Computed values

DFT-PBEsol run on CoGeF4 (C2/c), at a pressure of 3 GPa finished: volume = 12 Å³/atom
AM05 run on BaLaNS (Pca21) finished: mean electron effective mass = 0.57 m_e
mBEEF run on FeSbO4 (C2) finished: largest spin moment on one atom = 4.027 μB
PET-OMAD-S (machine-learned potential) run on Al5As4Bi (I-4) finished: volume = 24 Å³/atom